Formula	Case	Functional	Remark	Isotropic ⁶⁹Ga hyperfine coupling a [MHz]	Axial ⁶⁹Ga hyperfine coupling b (A∥ = a + 2b) [MHz]
hexagonal GaN	Be-on-Ga substitution neighboring a vacancy on the Ga sublattice (BeGa–VGa), charge -2, spin 1, about C1 symmetry, nucleus: Ga with 4 N at 1.92 to 1.95 Å, 3.94 Å from the atom with the most spin	r2SCAN on HSE06 geometries	the isotropic part lacks core polarization; in a test radical the isotropic part was over 25% off the all-electron value	-49.6	1.53